Crystal; Symmetry; Theory; D(E) averaged from about 0.2 eV below to about 0.2 eV above E_F [states/eV per atom]
Ti4SnC2Se; P-6m2; TPSS; 0.449